Computed values

When the (10-10) surface of Sc4RuZnGa2 in R-3m (5.3 Å film) is calculated with r2SCAN meta-GGA, the density of states within about 0.2 eV of the Fermi energy is 0.646 states/eV per atom.
When Mn3GeC in I4/mcm is calculated with HSE06 hybrid DFT (remark: doubtful), the ΔH_f is 0.03 eV per atom.
When the (101) surface of Y5Sn3 in I4/mcm (5.4 Å film) is calculated with r2SCAN meta-GGA, the surface energy γ is 0.99 J/m².
When the (10-10) surface plane of Ta2 Zr1 in P63/mmc (9.6 Å thick) is calculated with MVS, the electron work function is 3.91 eV.